Calculated properties

crystal  case  method  remark  result
shorted FeCAP made of (001)-oriented Pca21 Hf₀.₅Zr₀.₅O₂ and (100)-oriented, oxygen-terminated IrO₂ electrodes  8 cation planes thick, ordered alloy, rutile IrO2 strained to fit the film, abrupt single-domain model, polarization counted from cubic fluorite, with 1/2 N added for each outermost cation at its top interface, polarized toward the top interface, at the interface that the polarization points away from  r²SCAN+rVV10  not checked against measurements; the film reconstructed here  density of atomic contacts across the interface between film-side Hf and electrode-side Ir 6.3 per nm²; shortest distance from a film hafnium atom to an electrode iridium atom 3.07 Å; mean contact distance between the film's hafnium and the electrode's iridium atoms 3.26 Å
Ir(111)/Pca2_1-Hf₀.₅Zr₀.₅O₂(111)/Ir(111) junction in short circuit  6 cation planes thick, ordered alloy, fcc Ir strained to fit the film, abrupt single-domain model, polarization counted from cubic fluorite, with 1/2 O added and 1/2 H added for each outermost cation at its top interface, polarized toward the top interface, at the interface that the polarization points toward  r²SCAN+rVV10  not checked against measurements; the film reconstructed here  density of atomic contacts across the interface between film-side Hf and electrode-side Ir 13.3 per nm²; shortest distance from a film hafnium atom to an electrode iridium atom 3.23 Å; mean contact distance between the film's hafnium and the electrode's iridium atoms 3.57 Å; density of atomic contacts across the interface between film-side Zr and electrode-side Ir 11.0 per nm²; shortest distance from a film zirconium atom to an electrode iridium atom 3.45 Å; mean contact distance between the film's zirconium and the electrode's iridium atoms 3.59 Å